PBEsol predicts that the 180° domain wall on (10-10) in wurtzite AlP (the zigzag inversion boundary IDB*, at +3% biaxial strain across the polar axis) (remark: not checked against measurements) has a DW energy of 155.4 mJ/m², a domain-wall sideways-motion barrier per unit area (entire wall advancing one step) of 349.0 mJ/m² and a ΔP between the adjacent domains of 172.6 μC/cm².
HSE06 on r²SCAN+rVV10 geometries gives wurtzite ZnO, 180° domain wall, (314̄0) wall plane (IDB* model, kink interval 3½ cells, step mechanism: kink motion, biaxial strain (in the plane perpendicular to the polarization axis): +5%) (remark: not checked against measurements) a DW energy of 115.6 mJ/m² and a domain-wall sideways-motion barrier per unit area (entire wall advancing one step) of 27.4 mJ/m².
HSE06 on r²SCAN+rVV10 geometries predicts that wurtzite Al₀.₅₀₀Mg₀.₂₅₀Zr₀.₂₅₀N, 180° domain wall, (101̄0) wall plane (inversion domain boundary of zigzag IDB* type, one randomly generated alloy arrangement with 216 sites) (remark: not checked against measurements) has a DW energy of 137 mJ/m² and a mean barrier for uniform one-step translation of the domain wall without kinks or nuclei of 219 mJ/m².
r²SCAN on r²SCAN+rVV10 geometries gives wurtzite Al₀.₈₃₃Ga₀.₁₆₇N, 180° domain wall, (112̄0) wall plane (armchair inversion domain boundary, single random configuration of 240 sites) (remark: not checked against measurements) a DW energy of 301 mJ/m² and a mean barrier for uniform one-step translation of the domain wall without kinks or nuclei of 321 mJ/m².
HSE06 on r²SCAN+rVV10 geometries predicts that the (100) 180° DW in polar Pca21-phase HfO₂ (same tetragonal pattern in both domains, half-unit-cell polar-layer offset, 0% strain along a and +1.5% along b, both perpendicular to the polarization) (remark: not checked against measurements) has a DW energy of 318.7 mJ/m².
PBEsol on r²SCAN+rVV10 geometries predicts that wurtzite Zn₀.₉₁₇Cd₀.₀₈₃O, 180° domain wall, (112̄0) wall plane (armchair inversion domain boundary, single random configuration of 240 sites) (remark: not checked against measurements) has a DW energy of 176 mJ/m² and a mean barrier for uniform one-step translation of the domain wall without kinks or nuclei of 128 mJ/m².
r²SCAN+rVV10 gives wurtzite LiI, 180° domain wall, (314̄0) wall plane (array of kinks spaced 3.5 cells apart on an IDB*, wall moves as the kinks move) (remark: not checked against measurements) a DW energy of 31.2 mJ/m², a domain-wall sideways-motion barrier per unit area (entire wall advancing one step) of 15.6 mJ/m², an electric field at which the barrier to whole-wall motion vanishes at 0 K of 15 MV/cm and a ΔP between the adjacent domains of 44.7 μC/cm².
r²SCAN on r²SCAN+rVV10 geometries gives the 180° domain wall on (11-20) in wurtzite Al0.083Ga0.917N (the armchair inversion boundary, one random arrangement of 240 sites) (remark: not checked against measurements) a DW energy of 374 mJ/m² and a mean barrier for uniform one-step translation of the domain wall without kinks or nuclei of 324 mJ/m².
LDA on r²SCAN+rVV10 geometries gives the (100) 180° DW in polar Pca21-phase Hf₀.₅Zr₀.₅O₂ (with the tetragonal pattern kept and the polar layers shifted by half a cell, cations ordered in planes that alternate along c, at -3% biaxial strain across the polar axis) (remark: not checked against measurements) a DW energy of 469.5 mJ/m² and a barrier for rigid one-step wall motion, O staying in its cation tetrahedron of 17.7 mJ/m².
r²SCAN+rVV10 gives wurtzite BeO, 180° domain wall, (314̄0) wall plane (IDB* model, kink interval 3½ cells, step mechanism: kink motion, biaxial strain (in the plane perpendicular to the polarization axis): +4%) (remark: not checked against measurements) a DW energy of 212.5 mJ/m², a domain-wall sideways-motion barrier per unit area (entire wall advancing one step) of 119.5 mJ/m², an electric field at which the barrier to whole-wall motion vanishes at 0 K of 30 MV/cm and a ΔP between the adjacent domains of 227.7 μC/cm².
PBEsol gives the 180° polarization domain wall with (110) as its wall plane in ferroelectric tetragonal BaTiO₃ (-1% in-plane biaxial strain, polar axis out of plane) (remark: not checked against measurements) a DW energy of 17.5 mJ/m², a domain-wall sideways-motion barrier per unit area (entire wall advancing one step) of 33.6 mJ/m² and a ΔP between the adjacent domains of 80.4 μC/cm².
r²SCAN+rVV10 predicts that the (010) 180° DW in polar Pca21-phase Hf₀.₉₆₄Y₀.₀₁₈Nb₀.₀₁₈O₂ (tetragonal component switched, polar layers matched across the boundary, locally orthorhombic Pbca, one sample of random alloy disorder on 168 sites) (remark: not checked against measurements) has a DW energy of -32 mJ/m².
HSE06 on r²SCAN+rVV10 geometries gives the 180° domain wall on (010) in polar orthorhombic (Pca21) Hf0.929Y0.036Nb0.036O2 (with the tetragonal pattern reversed and the polar layers in register, which is locally Pbca, one random arrangement of 168 sites) (remark: not checked against measurements) a DW energy of -26 mJ/m².
HSE06 on r²SCAN+rVV10 geometries gives wurtzite Al₀.₅₄₂Sc₀.₄₅₈N, 180° domain wall, (112̄0) wall plane (armchair inversion domain boundary, single random configuration of 240 sites) (remark: not checked against measurements) a DW energy of 157 mJ/m² and a mean barrier for uniform one-step translation of the domain wall without kinks or nuclei of 115 mJ/m².
HSE06 on r²SCAN+rVV10 geometries predicts that the 180° domain wall on (11-20) in R3c LiNb0.250Ta0.750O3 (the Y wall, one random arrangement of 220 sites) (remark: not checked against measurements) has a DW energy of 99 mJ/m² and a mean barrier for uniform one-step translation of the domain wall without kinks or nuclei of 23 mJ/m².
r²SCAN+rVV10 predicts that wurtzite SiC, 180° domain wall, (213̄0) wall plane (IDB* model, kink interval 2½ cells, step mechanism: kink motion, biaxial strain (in the plane perpendicular to the polarization axis): -4%) (remark: not checked against measurements) has a DW energy of 647 mJ/m², a domain-wall sideways-motion barrier per unit area (entire wall advancing one step) of 480.8 mJ/m², an electric field at which the barrier to whole-wall motion vanishes at 0 K of 42 MV/cm and a ΔP between the adjacent domains of 420.6 μC/cm².